Within LAK on r2SCAN geometries, an O atom (bonded to 1 In and 2 Ga; 3.34 Å from the defect) at interstitial H (charge -1; as H on metal; nearest metals Ga at 1.5 Å, Ga at 2.6 Å, Ga at 2.6 Å, In at 2.9 Å and Zn at 3.2 Å) in amorphous In-Ga-Zn oxide (In:Ga:Zn = 1:4:1) (remark: such values missed their lab check; a learned potential made the glass; usually not the lowest form at this charge; includes a lasting rearrangement of the glass) is found to have a ¹⁷O quadrupolar coupling constant C_Q of 3.33 MHz.
An O atom (bonded to 2 Ga and 2 Zn; 3.90 Å from the defect) at an O vacancy holding one H (charge +1; as H on metal; the missing O was bonded to 1 Ga and 2 Zn; nearest metals Ga at 1.8 Å, Zn at 1.9 Å, Zn at 2.6 Å, Zn at 3.4 Å and Ga at 3.4 Å) in amorphous gallium zinc oxide with an atomic Ga:Zn ratio of 1:2 was studied in r2SCAN (remark: such values missed their lab check; a learned potential made the glass), where its ¹⁷O quadrupolar coupling constant C_Q equals -4.00 MHz and its asymmetry parameter η of the electric field gradient tensor equals 0.75.
Within r2SCAN, an O atom (bonded to 3 Ga; 2.64 Å from the defect) at interstitial H (charge -1; as H on metal; nearest metals Ga at 1.6 Å, Ga at 2.5 Å, Ga at 3.0 Å, Ga at 3.2 Å and Ga at 3.3 Å) in amorphous Ga2O3 (remark: such values missed their lab check; a learned potential made the glass; usually not the lowest form at this charge; includes a lasting rearrangement of the glass) is found to have a ¹⁷O quadrupolar coupling constant C_Q of 5.00 MHz and an asymmetry parameter η of the electric field gradient tensor of 0.70.
An O atom (bonded to 2 In and 2 Zn; 3.84 Å from the defect) (the higher in coupling of 2 such) at an O vacancy holding two H (charge +2; as one H on metal and a hydroxyl; the missing O was bonded to 3 In; nearest metals In at 1.9 Å, In at 2.3 Å, In at 2.7 Å, Zn at 3.3 Å and Zn at 3.4 Å) in amorphous indium zinc oxide with an atomic In:Zn ratio of 1:1 was studied in HSE06 on r2SCAN geometries (remark: such values missed their lab check; a learned potential made the glass; includes a lasting rearrangement of the glass), where its ¹⁷O quadrupolar coupling constant C_Q equals 3.05 MHz.
Within LAK on r2SCAN geometries, an O atom (neighbours Ga at 1.83 Å (which has 4 O), Ga at 1.85 Å (4 O), In at 2.53 Å (6 O); 2.79 Å from the defect) at an O vacancy (charge +2; the missing O was bonded to 1 In and 3 Ga; nearest metals Ga at 1.8 Å, Ga at 2.3 Å, In at 2.8 Å, Ga at 3.2 Å and Ga at 3.5 Å) in amorphous indium gallium oxide with an atomic In:Ga ratio of 1:2 (remark: such values missed their lab check; a learned potential made the glass) is found to have a ¹⁷O quadrupolar coupling constant C_Q of 4.65 MHz and an asymmetry parameter η of the electric field gradient tensor of 0.37.
Within HSE06 on r2SCAN geometries, an O atom (bonded to 1 In, 2 Ga and 1 Zn; 3.36 Å from the defect) at an O vacancy holding one H (charge -1; as H on metal; the missing O was bonded to 1 In, 1 Ga and 1 Zn; nearest metals In at 1.8 Å, Zn at 2.1 Å, Ga at 2.3 Å, In at 3.2 Å and In at 3.3 Å) in amorphous In-Ga-Zn oxide (In:Ga:Zn = 2:3:1) (remark: such values missed their lab check; a learned potential made the glass; it may ionize in a larger cell; metals trap two of the electrons, and in HSE06 such forms are almost never as stable as charge +1; includes a lasting rearrangement of the glass; the sign means little, as η is near 1) is found to have a ¹⁷O quadrupolar coupling constant C_Q of 3.04 MHz.
An O atom (neighbours Zn at 1.95 Å (which has 4 O), Zn at 1.98 Å (4 O), In at 2.13 Å (5 O), In at 2.28 Å (5 O); 2.48 Å from the defect) at an O vacancy (charge 0; the missing O was bonded to 2 In and 2 Zn; nearest metals Zn at 1.7 Å, In at 1.9 Å, In at 2.3 Å, Zn at 2.3 Å and Zn at 2.9 Å) in amorphous indium zinc oxide with an atomic In:Zn ratio of 1:5 was studied in r2SCAN (remark: such values missed their lab check; a learned potential made the glass; it may ionize in a larger cell), where its ¹⁷O quadrupolar coupling constant C_Q equals -1.80 MHz and its asymmetry parameter η of the electric field gradient tensor equals 0.07.
An O atom (bonded to 1 In and 2 Ga; 3.78 Å from the defect) at interstitial H (charge +1; as a hydroxyl; nearest metals Ga at 2.5 Å, In at 2.6 Å, Ga at 2.6 Å, In at 2.6 Å and Ga at 2.7 Å) in amorphous indium gallium oxide with an atomic In:Ga ratio of 1:5 was studied in r2SCAN (remark: such values missed their lab check; a learned potential made the glass), where its ¹⁷O quadrupolar coupling constant C_Q equals 5.80 MHz and its asymmetry parameter η of the electric field gradient tensor equals 0.18.